Computed values

O on N's site with added H near the interface of Al2O3 on GaN(0001), 6.2 Å inside GaN from interface 2, Al₂O₃/GaN on the (0001̄) N face by r²SCAN (remark: one site in one model; not checked against measurements) → binding energy Eb referenced to an isolated H atom, positive for a bound state, with the defect charge unchanged at +1 -0.49 eV
H-decorated V_O near the interface of SiO₂ on the polar faces of 4H-polytype SiC, d = 5.0 Å into a-SiO₂ from interface 1, 4H-SiC(0001) Si face / a-SiO₂ by HSE (remark: one site in one model; not checked against measurements) → binding energy Eb referenced to an isolated H atom, positive for a bound state, with the defect charge unchanged at +1 4.21 eV, binding energy Eb referenced to an isolated H atom, positive for a bound state, with the defect charge unchanged at 0 1.85 eV, binding energy relative to an isolated H atom (positive if bound) with the Fermi level at the 4H-SiC valence band maximum 3.59 eV, BE w.r.t. free H atom (positive = bound, midgap EF in 4H-SiC) 2.02 eV, hydrogen binding energy referenced to the isolated atom in the n-type limit (Fermi energy at the CBM of 4H-SiC, positive if favorable) 1.85 eV
an O vacancy with added H near the interface of monoclinic HfO2(001) on amorphous SiO2, 0.8 Å into the monoclinic HfO2 from interface 2 by HISS (remark: one site in one model; not checked against measurements) → binding energy Eb referenced to an isolated H atom, positive for a bound state, with the defect charge unchanged at 0 3.15 eV
O-deficient site (V_O) with added H close to the a-HfO₂/a-In₂O₃ interface, within non-crystalline HfO₂, 2.0 Å from interface no. 1 by HSE (remark: one site in one model; includes a wider rearrangement of the stack; a lower structure may be missing; the passivant doesn't stay bonded at the defect; not checked against measurements) → dissociation energy for release of a free H atom, EF = E_CBM of a-In₂O₃ 3.44 eV
C on O's site with added H near the interface of amorphous Al2O3 on β-Ga2O3(-201), 0.8 Å into the β-Ga2O3 from interface 1 by HSE (remark: one site in one model; includes a wider rearrangement of the stack; the passivant doesn't stay bonded at the defect; not checked against measurements) → binding energy Eb referenced to an isolated H atom, positive for a bound state, with the defect charge unchanged at +4 1.37 eV, binding energy Eb referenced to an isolated H atom, positive for a bound state, with the defect charge unchanged at +3 3.53 eV, binding energy Eb referenced to an isolated H atom, positive for a bound state, with the defect charge unchanged at +2 2.50 eV
N dangling-bond site backed by two Si with H added, close to the Si₃N₄/polar-GaN interfaces, 3.3 Å into amorphous Si₃N₄ from interface 1 (Ga face, (0001), of GaN) by HSE (remark: one site in one model; the defect moves or rebonds away from this site; a lower structure may be missing; not checked against measurements) → binding energy with respect to free atomic hydrogen for a mid-gap Fermi level in GaN (positive means favourable) 3.88 eV, energy cost of removing the bound H as a free atom with EF at the conduction band edge of GaN 2.27 eV
C on O's site with added H near the interface of amorphous SiO2 on amorphous InGaZnO4, 1.7 Å into the amorphous InGaZnO4 from interface 1 by HISS (remark: one site in one model; includes a wider rearrangement of the stack; an unsure charge correction; the passivant doesn't stay bonded at the defect; not checked against measurements) → binding energy Eb referenced to an isolated H atom, positive for a bound state, with the defect charge unchanged at +4 0.90 eV
C on O's site with added H near the interface of amorphous HfO2 on amorphous In3GaZn2O8, 2.5 Å into the amorphous In3GaZn2O8 from interface 1 by r²SCAN (remark: one site in one model; not checked against measurements) → binding energy Eb referenced to an isolated H atom, positive for a bound state, with the defect charge unchanged at -1 4.03 eV
P on Si's site with added H near the interface of Si4O5N2 on Si(001), 1.0 Å into the Si from interface 1 by HSE (remark: one site in one model; not checked against measurements) → binding energy Eb referenced to an isolated H atom, positive for a bound state, with the defect charge unchanged at +1 1.70 eV, binding energy Eb referenced to an isolated H atom, positive for a bound state, with the defect charge unchanged at 0 3.03 eV, binding energy relative to an isolated H atom with the Fermi level at the Si valence band maximum (positive = bound) 2.05 eV, binding energy referenced to a single H atom in vacuum (Fermi level midway between the Si VBM and CBM, positive for exothermic binding) 2.41 eV, binding energy Eb with respect to a free H atom (EF at the Si CBM, Eb > 0 if bound) 2.97 eV
substitutional Se on the Si site with added H near the SiO₂/Si(001) interface, at a depth of 3.7 Å in the Si from interface 1 by HSE (remark: one site in one model; not checked against measurements) → binding energy Eb referenced to an isolated H atom, positive for a bound state, with the defect charge unchanged at +1 2.67 eV, binding energy Eb referenced to an isolated H atom, positive for a bound state, with the defect charge unchanged at 0 2.42 eV, binding energy relative to an isolated H atom with the Fermi level at the Si valence band maximum (positive = bound) 2.33 eV, binding energy referenced to a single H atom in vacuum (Fermi level midway between the Si VBM and CBM, positive for exothermic binding) 2.67 eV, binding energy Eb with respect to a free H atom (EF at the Si CBM, Eb > 0 if bound) 2.48 eV
an O vacancy with added H near the interface of Al2O3 on In-terminated InP(001), 0.1 Å into the amorphous Al2O3 from interface 1, the upper cation-terminated (001) face of InP against Al2O3 by r²SCAN (remark: one site in one model; includes a wider rearrangement of the stack; a lower structure may be missing; the passivant doesn't stay bonded at the defect; a nearby site is lower; a lower state of another sort isn't counted; not checked against measurements) → binding energy relative to an isolated H atom (positive if bound) with the Fermi level at the valence band maximum of InP 4.62 eV
an O vacancy with added H near the interface of amorphous ZrO2 on amorphous Al2O3, 5.2 Å into the amorphous Al2O3 from interface 1 by HSE (remark: one site in one model; a nearby site is lower; a lower state of another sort isn't counted; a lower structure may be missing; the passivant doesn't stay bonded at the defect; includes a wider rearrangement of the stack; its depth differs with its charge; not checked against measurements) → H binding energy with EF at the valence band edge of a-ZrO₂ (free-atom reference, positive = bound) 6.79 eV, hydrogen binding energy (positive when bound, relative to the free atom) for a midgap Fermi level in amorphous ZrO₂ 4.25 eV
an N vacancy with added H near the interface of pseudomorphic Al0.25Ga0.75N on GaN(0001), 1.0 Å into the Al0.25Ga0.75N from interface 1, the Ga face, (0001), of GaN against Al0.25Ga0.75N by HISS (remark: one site in one model; not checked against measurements) → binding energy Eb referenced to an isolated H atom, positive for a bound state, with the defect charge unchanged at +1 1.26 eV, binding energy Eb referenced to an isolated H atom, positive for a bound state, with the defect charge unchanged at 0 2.31 eV, energy cost of removing the bound H as a free atom with EF at the conduction band edge of GaN 1.96 eV